{"formula": "BH3(a) → BH2(a) + H(a) on the Mo(321) facet", "xc": "rev-vdW-DF2", "B–H distance in the transition state, breaking bond [Å]": 1.68, "abs(ν_imag) at the TS, rigid slab [cm-1]": 534, "net charge on the adsorbate at the saddle point (Bader partitioning) [e]": -0.93, "ZPVE correction to the forward barrier height [eV]": -0.06}
{"formula": "H loss from BHOCH(CH2N(CH3)2)(CH3)* to give BOCH(CH2N(CH3)2)(CH3)* + H* on the Cu(111) facet", "xc": "rev-vdW-DF2", "B–H distance in the transition state, breaking bond [Å]": 1.88, "abs(ν_imag) at the TS, rigid slab [cm-1]": 614, "net charge on the adsorbate at the saddle point (Bader partitioning) [e]": -0.10, "ZPVE correction to the forward barrier height [eV]": -0.11}
{"formula": "H loss from BH2N(C(CH3)(NCH3))(CH3)* to give BHN(C(CH3)(NCH3))(CH3)* + H* on the Rh(111) facet", "xc": "rev-vdW-DF2", "B–H distance in the transition state, breaking bond [Å]": 1.72, "abs(ν_imag) at the TS, rigid slab [cm-1]": 245, "net charge on the adsorbate at the saddle point (Bader partitioning) [e]": 0.14, "ZPVE correction to the forward barrier height [eV]": -0.07}